Computed values

hexagonal WMoN$_4$ in P-6m2, No. 187
functional: HSE06 hybrid DFT
theoretical E$_g$^dir: 1.50 eV

orthorhombic Ge$_3$N$_4$ (germanium(IV) nitride) in Fddd, No. 70, (111) surface plane
functional: r2SCAN meta-GGA
remark: may be polar
surface formation energy: 1.48 J/m2

tetragonal HfNi$_2$N in P4/nmm, No. 129
functional: r2SCAN meta-GGA
volume per atom: 11.8 Å³ per atom

tetragonal SrMgFe$_2$ in I4/mmm, No. 139
functional: r2SCAN meta-GGA
mass density: 3.84 g cm⁻³
energy above the convex hull of competing phases: 47 meV/atom
energy of cohesion: 3.20 eV per atom
total DOS at the Fermi energy: 0.80 per eV per atom

monoclinic Sr$_2$YCoO$_5$ in P2$_1$, No. 4
functional: r2SCAN+U
mass density: 5.58 g cm⁻³
energy above the convex hull of competing phases: 71 meV/atom

triclinic MgSc$_2$NbO$_5$N in P1, No. 1
functional: HSE06 hybrid DFT
theoretical E$_g$^dir: 4.66 eV
bandgap calculated with spin–orbit coupling (SOC): 4.52 eV

hexagonal BaSc$_2$Sn$_3$ in P6/mmm, No. 191
functional: r2SCAN meta-GGA
formation enthalpy: -0.51 eV per atom

D022 TaPt$_3$, (116) surface plane
functional: r2SCAN meta-GGA
surface formation energy: 2.35 J/m2